First-principles data

* Hf3VIn2C2 (space group P3m1): r²SCAN sizes of spin moments (with spin-orbit coupling, V) 0.91 μB
* cubic Fr2MnF6 (space group Fm-3m): r2SCAN+U sizes of spin moments (with spin-orbit coupling, Mn) 2.50 μB, net spin moment (with spin-orbit coupling) 3.00 μB per formula unit
* orthorhombic CrPd5Pt2 (space group Pbam): r²SCAN sizes of spin moments (with spin-orbit coupling, Cr) 3.14 μB
* tetragonal UAsTe (space group P4/nmm): r2SCAN+rVV10 sizes of spin moments (with spin-orbit coupling, U) 2.24 μB, net spin moment (with spin-orbit coupling) 2.42 μB per formula unit